{"formula": "Tl2PdF6", "sg": "P-3m1", "xc": "r²SCAN", "energy offset between the first and second valence bands [eV]": 0.03}
{"formula": "ScTaFe2", "sg": "P4/mmm", "xc": "r²SCAN", "wavelength of the reflectance dip [nm]": 550, "reflectivity at the dip wavelength [%]": 49}
{"formula": "La2Ru2Ga", "sg": "C2/c", "xc": "r²SCAN", "number of electrons in occupied 4s states per Ga atom": 1.2, "normalized first moment of the occupied Ga 4s projected density of states about E_F [eV]": -6.66, "number of electrons in occupied 4p states per Ga atom": 2.0, "normalized first moment of the occupied Ga 4p projected density of states about E_F [eV]": -2.44}
{"formula": "Ti5CoNi4", "sg": "P4/mmm", "xc": "r²SCAN", "real part of the dielectric function at 633 nm": 5.5, "Im(ε) at 633 nm": 11}